| compound | space group | system | theory | remark | result |
|---|---|---|---|---|---|
| N6Nb4TaV | P4/mmm | at 2.5 gigapascals | GGA-PBEsol | - | lattice constant a 3.061 angstrom; lattice parameter c 12.99 angstrom; D_calc 9.376 g/cc; nearest-neighbor distance averaged over all atoms 2.120 angstrom; minimum distance from Nb to its nearest neighbors 2.101 angstrom; maximum first-shell bond length around niobium 2.267 angstrom |
| CoPd3 | P4/mmm | at 8 gigapascals | DFT-LDA | - | theoretical VBM–CBM gap 0.00 eV |
| TiTa2Co9 | P4/mmm | at 7.5 GPa | GGA-PBEsol | - | electronic density of states near the Fermi level (within about 0.4 eV) 1.100 states/eV per atom |
| ZrSnSe4 | - | sheet, on the lattice of ZrSnS4 | revPBE | - | E_vac − EF 5.53 eV |
| ordered NiGe0.5Si0.5 | P21/m | +2% biaxial strain parallel to (001) | optB88-vdW | - | electronic density of states near the Fermi level (within about 0.2 eV) 0.264 states/eV per atom |
| ordered Ga0.25In0.75N | Pm | +2% (001) biaxial strain, out-of-plane dimension fixed | PET-MAD-S 1.6 (machine-learned potential) | - | energy relative to the unstrained structure 11.73 meV atom⁻¹; average in-plane normal stress (+ tensile, − compressive) 6.248 GPa |
| CuPtSn2 | P-3m1 | - | r²SCAN | - | electronic density of states near the Fermi level (within about 0.2 eV) 0.362 states/eV per atom; mean carrier speed at the Fermi energy 9.403 10⁵ m/s |
| fluorite-type Al2Cu | - | at 10 gigapascals | GGA-PBE | - | electronic density of states near the Fermi level (within about 0.2 eV) 0.274 states/eV per atom; mean carrier speed at the Fermi energy 11.53 10⁵ m/s |
| Ge2Si | C2/m | +0.5% biaxial strain parallel to (001) | GGA-PBE | without LO-TO splitting | highest optical phonon frequency at Γ 448 cm⁻¹ |
| NbSiC2 | P63mc | - | PET-OMat-S (machine-learned potential) | - | volume per atom 12.5 A^3/atom |
| Sr2TiNbO6 | P4/mmm | - | GGA-PBEsol | - | D_calc 5.502 g/cc; nearest-neighbor distance averaged over all atoms 2.124 angstrom; lattice constant a 3.963 angstrom; lattice parameter c 7.916 angstrom; avg. NN distance at the Ti site (6 neighbors) 1.976 angstrom |
| BrNbSb | P3m1 | -0.5% biaxial strain parallel to (0001) | WC | - | electronic density of states near the Fermi level (within about 0.2 eV) 0.626 states/eV per atom; mean carrier speed at the Fermi energy 3.769 10⁵ m/s |
| CN3V4 | Pm-3m | - | GFN1-xTB (tight binding) | without LO-TO splitting | highest optical phonon frequency at Γ 505 cm⁻¹ |
| BiH2O4Y | Pm | - | GGA-PBEsol | doubtful | harmonic mean of the directional hole effective masses 1.687 m0 |
| PdSeO3 (palladium selenite) | - | nanosheet, ε_biax = -1.5% in plane | DFT-LDA | - | IP 5.47 eV |
| ordered Sn0.375Si0.625 | P-43m | with the lattice vectors of Sn3Ge5 | HSE03 | - | theoretical VBM–CBM gap 0.64 eV |